Simulation summary

Formula, Symmetry, System, Method, Remark, Result
electron-induced dipolar dissociation of gaseous ReS₂ into S⁻ and ReS⁺, -, -, CCSD(T)//ωB97X-D3(BJ), not checked against measurements; some of this molecule's thresholds have a large triples correction, thermochemical threshold Eth(0 K) 10.98 eV
the gas-phase dissociation AlH3(NHMe2) → AlH2(NHMe2) + H, -, -, CCSD(T)//ωB97X-D3(BJ), not checked against measurements, "bond strength (BDE, 0 K) 3.75 eV"
"Mo growth on Mo(110) by thermal ALD, half-cycle A: MoI₄, half-cycle B: CH₃CH(CH₃)OH", -, "doses: 10 Pa for 2 s then 100 Pa for 10 s, with 5 s purges", a mean-field microkinetic model on rev-vdW-DF2 (worse than guessing on published processes), "this model missed its lab check; no growth of Mo; that may be false, as this functional puts deposition too far uphill", net Mo gain per ALD cycle at a substrate temperature of 100 °C 0.00 atoms/nm²; net Mo gain per ALD cycle at a substrate temperature of 200 °C 0.024 atoms/nm²
gas-phase dissociative ionization e⁻ + Ti(OMe)3 → Ti(OMe)2 + OCH3⁺ (rearranged) + 2 e⁻, -, -, r2SCAN-D4//ωB97X-D3(BJ), not checked against measurements, thermochemical threshold Eth(0 K) 12.00 eV
monoclinic hafnium oxide, -, "In_Hf–V_O, charge +2, spin 1/2, on the O site with 3 Hf at a mean 2.08 Å, about C1 symmetry, nucleus: In with 6 O at 2.09 to 2.22 Å, part of the defect, 2.2 Å from the atom with the most spin", DD-PBE0 on HSE06 geometries, -, spin density integrated over the atom's Voronoi cell -0.004 electrons
amorphous In-Zn oxide (In:Zn = 1:3), -, "O atom (bonded to 2 In and 2 Zn at 1.95 to 2.24 Å), defect-free, quenched sample 4", r2SCAN with semicore states, such values missed their lab check; a learned potential made the glass, C_Q(¹⁷O) -1.58 MHz
gas-phase reaction [Al(OMe)3]2 → 2 Al(OMe)3, -, -, ωB97M(2)//PBE0-D3(BJ), not checked against measurements, enthalpy of dissociation at 298 K 262.5 kJ/mol
"hydroxylated α-Al₂O₃ substrate, (0001) face, bridging OH site density 15.3 nm⁻²", -, "reaction O-H* + GaEt3 → O-GaEt2* + C2H6 (first ligand exchange), surface supercell of 1.37 nm²", transition-state theory on HSE06-D3(BJ)//r2SCAN+rVV10, r2SCAN+rVV10 missed its lab check on barriers; a higher saddle may lie on the way; a lower path may exist, common logarithm of the rate constant in s⁻¹ for the adsorbed reactant to cross the barrier at 100 °C -3.9; common logarithm of the rate constant in s⁻¹ for the adsorbed reactant to cross the barrier at 200 °C -0.2; common logarithm of the rate constant in s⁻¹ for the adsorbed reactant to cross the barrier at 300 °C 2.2; common logarithm of the rate constant in s⁻¹ for the adsorbed reactant to cross the barrier at 400 °C 3.8
"polar orthorhombic (Pca21) HfO2 with Y on 6.25% of the cation sites and compensating vacancies on 1.56% of the O sites, with the dopants filling adjacent cation planes in turn, normal to the polar phase's c axis", -, "stress-free, Hf30Y2O63 cell, single domain, axis 1 the long one and 3 along the polarization as counted from fluorite", r2SCAN, not checked against measurements, elastic stiffness C11 373 GPa; elastic stiffness C22 399 GPa; elastic stiffness C33 392 GPa; elastic stiffness C23 130 GPa; elastic stiffness C13 109 GPa; elastic stiffness C12 146 GPa
CoH* + H* → Co* + H₂* step on the Si-terminated (111) facet of CoSi₂, -, -, harmonic transition-state theory on optB88-vdW//rev-vdW-DF2, "the same calculation in rev-vdW-DF2 missed its lab check on barriers; probably too high; only an estimate, as no saddle converged", "200 °C forward rate constant per site at unit coverages, log10(k/s⁻¹) 11.0; 300 °C forward rate constant per site at unit coverages, log10(k/s⁻¹) 11.9; 400 °C forward rate constant per site at unit coverages, log10(k/s⁻¹) 12.6; log10 of the site-normalized backward rate constant in s⁻¹ at unit coverages, 300 °C 12.2"
indium gallium zinc oxide, "R3m, #160", "Pt_In center, modeled as ordered, charge state q = +1", HSE06, its small supercell probably lowers the symmetry, minimum principal value of the onsite force-constant tensor Φii of the platinum atom 38.0 eV/Å²; intermediate principal on-site spring constant k_mid of platinum 46.0 eV/Å²; on-site IFC of Pt (stiffest axis) 46.0 eV/Å²
2-atom W nanocluster on β-Si₃N₄(101̄0) whose surface holds 4.5 NH₂ and 4.5 NH per nm², -, "lowest-energy geometry found, no chemical reaction with the support", PBEsol, the same calculation in r2SCAN+rVV10 missed its lab check; may include a change of the surface itself; rests on an intact structure that is metastable against reacting with the surface, energy released per atom when isolated adatoms aggregate into the cluster (positive if exothermic) 2.81 eV; detachment energy of one atom to an isolated adatom 5.62 eV
SiHF₃ adsorbed on Si-terminated MnP-type RhSi(011) (axes b < a < c), -, -, r2SCAN+rVV10//rev-vdW-DF2, the same calculation in rev-vdW-DF2 missed its lab check, "ΔE_ads (negative for stable adsorption) -0.31 eV; formation energy E_f with respect to gaseous HF, SiH₄ and H₂ -4.46 eV"
ruthenium, "P6₃/mmc, #194", "under (0001)[11̄00] shear, all other stress components relaxed", r2SCAN, -, min. Ru-Ru distance at max. stress (neighbors defined at zero strain) 2.54 Å; length of the longest original Ru–Ru bond at the stress maximum 2.88 Å
aqueous [SbF4(OH)2]⁻, -, "octahedral, singlet", B3LYP-D4/C-PCM with no outer waters, -, r(O–H) for the most positive H 0.973 Å; ZPE 90.2 kJ/mol; CN_Sb 6
gaseous Ni(acac)2⁺, -, "doublet, cation of: bis(acetylacetonato)nickel", ωB97X-D3(BJ), a ground state's spin is unsure, shortest centre–ligand Ni–O bond distance 1.812 Å; longest center-to-ligand Ni–O distance 1.926 Å; O-Ni-O bond angle (min.) 86 °; widest O–Ni–O angle 177 °
the (21-33) twin boundary in hcp Os, -, -, r2SCAN, this method missed its lab check, "grain boundary energy (γgb) 2.401 J/m²; excess volume divided by interface area, δV 0.29 Å"
"bare Ru(0001) versus methylated amorphous SiO2 (a model of SiOCH), with 2.8 Si-CH3 and 1.4 OH per nm²", -, "initial uptake of RuO4 after the inhibitor (dimethylamino)trimethylsilane (100 Pa; a full layer wherever it stays), precursor at 10 Pa", transition-state theory on rev-vdW-DF2//r2SCAN+rVV10 (no better than guessing on published processes), "this method missed its lab check on sticking probabilities; first steps on ideal surfaces, not a film's selectivity; one patch of a glass that a learned potential made; the limits are for a further step that takes 1 s or no time; the slab may have a lower form; this approach missed its lab check on selectivity; uptake on Ru(0001) may be too high; uptake on SiOCH is rough", lower bound on log10(r_uptake on Ru(0001) / r_uptake on SiOCH) at 250 °C 11.5; lower bound on log10(r_uptake on Ru(0001) / r_uptake on SiOCH) at 350 °C 10.3; upper estimate of log10 of the uptake rate on Ru(0001) relative to SiOCH at 250 °C 12.7; upper estimate of log10 of the uptake rate on Ru(0001) relative to SiOCH at 350 °C 13.3
non-crystalline In–Ga–Zn oxide with [In]:[Ga]:[Zn] = 1:1:4, -, "O atom (of a hydroxyl; neighbours Zn at 2.02 Å (which has 4 O), Zn at 2.09 Å (4 O), In at 2.27 Å (5 O); H at 0.982 Å; 0.98 Å from the defect) at an O vacancy holding two H (charge +2; as one H on metal and a hydroxyl; the missing O was bonded to 1 In and 3 Zn; nearest metals Zn at 1.9 Å, Zn at 2.0 Å, Zn at 2.4 Å, In at 2.6 Å and Ga at 3.1 Å)", r2SCAN ΔSCF, "a learned potential made the glass; without the cell's charged background, about 0.2 eV higher per unit of positive charge", core-electron binding energy shift ΔCEBE of O 1s from the O mean in the defect-free film 1.47 eV
"slab model of the tetragonal Hf₀.₅Zr₀.₅O₂ (112) surface (P42/nmc, free-standing, 8 cation layers)", -, "indexing cell: 3.6 × 3.6 × 5.2 Å, cation order: alternating Hf/Zr planes, NH₃ coverage: 3 per 37 Å² cell on each face", r2SCAN+rVV10, "not checked against measurements; it may have no barrier to the lower form; rough, as the bare film leaves this phase; only metastable", adsorption energy per NH₃ relative to the bare film (negative if favorable) -0.980 eV
palladium, "Fm3̄m, #225", "Pd-site Ag impurity at the edge dislocation (b = 1/2⟨110⟩), b = 1/2⟨110⟩, line direction ⟨112⟩, slip plane (111), defect spacing of 9.5 Å along the line", PBEsol, -, nearest-neighbor distance of Ag at the dislocation core 2.68 Å; Loewdin partial charge of the silver atom at the dislocation core 0.41 e; distance from the dislocation core center to the most stable site 5.1 Å; excess Voronoi volume of its most stable site in the clean dislocation core 6.5 %
Hf₃Cu₄Si₂, "P6̄2m, #189", r2SCAN lattice parameters and atomic positions, PBEsol + Boltzmann transport with a constant mean free path, not checked against measurements, "three-axis-averaged transverse orbital Δρ/ρ(0) at Bℓ = 100 T nm (ℓ the mean free path) 2.4 %; three-axis-averaged transverse orbital Δρ/ρ(0) at Bℓ = 1000 T nm (ℓ the mean free path) 62 %; longitudinal orbital MR ratio [ρ(B) − ρ(0)]/ρ(0) at Bℓ = 100 T nm, three-axis mean 0.87 %; longitudinal orbital MR ratio [ρ(B) − ρ(0)]/ρ(0) at Bℓ = 1000 T nm, three-axis mean 14 %"
"Si0.5Ge0.5(100)-(2×1), with one Cl on each dimer atom", -, "etch step Cl2(g) → Cl (held as an anion, near the surface but with no covalent bond to it) + Cl (on the site's own Si and its neighbour Ge), with the surface's Si-Ge parted (the first reaction of Cl2 near the Si-Si back bond of (*Ge)(*GeCl)(*Si)SiCl), 1.22 nm² cell", r2SCAN+rVV10, one random arrangement of the alloy, "zero-point energy correction to the activation barrier, relative to the adsorbed state -0.01 eV; ZPE(TS) − ZPE(separated reactants) 0.00 eV; change in zero-point energy on adsorption, before reaction 0.01 eV; change in zero-point energy from the separated reactants to the product 0.03 eV"
post-reaction complex for the gas-phase ligand metathesis Rh(CH₂CHCH₂)₃ + AlCl₃ → Rh(CH₂CHCH₂)₂Cl + Al(CH₂CHCH₂)Cl₂, -, S = 0, PBE0-D3(BJ)//ωB97X-D3(BJ), not checked against measurements, ΔH(298 K) relative to separated reactants -98.5 kJ/mol
amorphous SiO2 with 4.1 OH per nm², -, "reaction O-H* + HfCp(OMe)3 → O-Hf(C5H5)(OMe)2* + MeOH (HfCp(OMe)3 = (cyclopentadienyl)trimethoxohafnium) at a full inhibitor layer of acetic acid (bound by AcOH + OH* → C2H3O2* + H2O; 3.4 per nm²), less one molecule per cell,, 1.45 nm² cell, gas at 10 Pa", transition-state theory on ωB97M-V//r2SCAN+rVV10, not checked against measurements; one patch of a glass that a learned potential made; the slab has a lower form; with estimated vibrations, "Arrhenius activation energy of the reaction from the adsorbed state at 250 °C 0.64 eV; log k (base 10, k in s⁻¹) for the surface reaction from the adsorbed state at 250 °C 6.9; decadic logarithm of the reverse reaction rate constant, k in s⁻¹, at 250 °C 6.3; Arrhenius activation energy for desorption of the gaseous product at 250 °C 0.50 eV; log10 k_des (k_des in s⁻¹) for the gaseous product at 250 °C 12.1; log10 of the reaction probability per surface collision at 250 °C -3.0"
the aqueous oxidation of the Ge-Sn bond of Ge(OH)3-SnH3 (a cluster model of GeSn) by H2O2, -, "3 further explicit waters, etchant at 1 mol/L, multistep oxidation", ωB97M-V/SMD//B3LYP-D4, this method missed its lab check, "electronic complexation energy (reactant complex minus separated reactants) -42.8 kJ/mol; ΔE_elec of TS1 (Ge–O formation, 3 H transfers) vs. separated reactants 30.0 kJ/mol; relative electronic energy of the adduct intermediate (separated reactants set to zero) -17.3 kJ/mol; electronic energy change from the isolated reactants to the product complex -407.5 kJ/mol"
Mo3Si, Pm-3n, "F trapped at a vacancy of Si, F next to 5 Mo", RPBE on rescaled r2SCAN geometries, not checked against measurements, "binding energy Eb between the vacancy and the F interstitial (zero-point vibrations omitted, positive if binding is favourable) 3.07 eV; zero-point-corrected vacancy binding energy E_bind of interstitial F (ZPE from r2SCAN, positive when binding is favorable) 3.09 eV"
neutral loss of NH₂ on electron ionization of gaseous GeF(NH₂) (products: GeF⁺ + NH₂ + 2 e⁻), -, -, ωB97M-V//ωB97X-D3(BJ), not checked against measurements, thermochemical threshold Eth(0 K) 11.29 eV
"wurtzite AlN alloyed with In and Lu at 8.33% and 8.33% of the cation sites, respectively", -, "unstressed, disorder represented by a single Al₄₀In₄Lu₄N₄₈ quasirandom cell", PBEsol, not checked against measurements, unit-cell dimension a 3.195 Å; c lattice parameter 5.085 Å
"zinc-blende SiC (3C, F-43m) with 3.12% Bi substitution on the Si sublattice (1.5×10²¹ dopants/cm³)", -, "neutral dopants arranged periodically, cell fixed to the undoped r2SCAN cell", r2SCAN, not checked against measurements, mean Δa/a0 (free cell) 0.622 %; (Δa/a)/N_dopant 4.12 Å³; calculated change in Eg due only to the lattice strain from the dopants 0.012 eV
the aqueous cleavage of the Si-N bond of Si(NH2)2(OH)-NHSiH3 (a cluster model of silicon nitride) by water (helped by acetic acid), -, "3 further explicit waters, etchant at 1 mol/L, an alternative to the lowest path found, associative path", ωB97M-V/C-PCM//B3LYP-D4, this method missed its lab check; ωB97M-V's Si-N barriers are far below those from measured etch rates, "effective activation Gibbs energy at 25 °C (maximum rise above the lowest preceding minimum, reactants included) 65.9 kJ/mol"
aqueous cleavage of the Si-O bond of SiF2-O in the ring SiF2O(SiH2O)2 (a cluster model of strained SiO2) by F⁻, -, "extra explicit waters: 3, etchant: 1 M, mechanism: associative", PBE0-D3(BJ)/SMD//B3LYP-D4, this method missed its lab check; the change with temperature is unreliable, decadic logarithm of the Eyring–Polanyi rate per bond in s⁻¹ at 80 °C with etchant at 1 mol dm⁻³ 5.9